## InP, diffusion of interstitial N, zinc-blende, neutral, unpaired electrons: 1
CCSD(T) embedded in RPA+ results
remark: In r2SCAN, at the highest saddle, a mostly filled level lies 0.20 eV above the host's conduction edge, so with that method's gap the defect may not hold this charge there; The program warned of gap_may_close and lost_moment; The region's orbitals weren't clearly set apart from the rest in both structures, so the two regions may not be alike
3D migration barrier: 1.31 eV

## LiTaO3 (space group R3c), La migration by the interstitial mechanism, rhombohedral, charge +3
HSE results
2D migration barrier in the (0 0 1) plane: 4.97 eV

## SrTiO<sub>3</sub>, diffusion of interstitial C, tetragonal, +4 charge state
RPA+ on r²SCAN's orbitals results
remark: this method missed its lab check
3D migration barrier: 2.15 eV

## YOF, V<sub>F</sub> migration, rhombohedral, +1 charge state
CCSD(T) embedded in RPA+ results
remark: not checked against measurements
1NN hop barrier (d = 2.58 Å): 0.14 eV

## ZnSe, diffusion of interstitial Si, zinc-blende, neutral
RPA+ on r²SCAN's orbitals results
remark: r2SCAN's gap at that k-point is only 0.35 eV in one structure, and the RPA is unsure at small gaps; this method missed its lab check
3D migration barrier: 0.64 eV

## Al2O3, Ge migration by the interstitial mechanism, corundum, charge 0
r²SCAN results
remark: this method missed its lab check
migration energy barrier E<sub>m</sub> within the (0 0 1) plane: 1.99 eV

## MoS<sub>2</sub>, diffusion of interstitial Ni, bulk 2H, neutral
RPA+ on r²SCAN's orbitals results
remark: this method missed its lab check
migration energy barrier E<sub>m</sub> within the (0 0 1) plane: 1.04 eV

## BN, Ru migration by the interstitial mechanism, zinc-blende, charge +1, unpaired electrons: 1
HSE results
remark: this method missed its lab check
3D migration barrier: 2.34 eV

## MgO, diffusion of interstitial S, rock-salt, +2 charge state
RPA+ on HSE06's orbitals results
remark: this method missed its lab check
migration energy barrier E<sub>m</sub> within the (1 1 1) plane: 0.59 eV

## LaAlO3 (space group R-3c), H migration by the interstitial mechanism, rhombohedral, charge -1
HSE results
2D migration barrier in the (0 0 1) plane: 1.04 eV

## WSe<sub>2</sub>, diffusion of interstitial Li, bulk 2H, +1 charge state
HSE results
remark: this method missed its lab check
migration energy barrier E<sub>m</sub> within the (0 0 1) plane: 0.47 eV

## GeO<sub>2</sub> (space group No. 152), diffusion of interstitial Cu, α-quartz, +1 charge state
HSE results
migration energy barrier along the [0 0 1] direction: 0.15 eV

## HfO<sub>2</sub> (space group No. 29), diffusion of interstitial Sn, polar orthorhombic, neutral
r²SCAN results
migration energy barrier along the [1 0 0] direction: 1.44 eV
upper bound on the migration barrier in the (0 1 0) plane: 1.54 eV
upper limit of the migration energy for three-dimensional diffusion: 2.13 eV

## AlAs (space group F-43m), S migration by the vacancy mechanism, zinc-blende, on As's site, paired with a vacancy of As, charge +2
HSE results
remark: The guest and the vacancy have formal charges of one sign, so they may repel, and be kept together only by the definition
3D migration barrier: 2.33 eV
energy of the highest saddle point for an impurity jump: 2.03 eV

## HgCdTe<sub>2</sub> (space group No. 115), V<sub>Te</sub> migration, ion charge: -2, path: the easiest
r²SCAN+rVV10 on a learned potential's paths results
migration energy barrier: 0.89 eV

## Zn<sub>2</sub>(TeO<sub>3</sub>)Br<sub>2</sub> (space group No. 56), V<sub>Zn</sub> migration, ion charge: 2, path: the easiest
HSE06 on a learned potential's paths results
migration energy barrier: 0.63 eV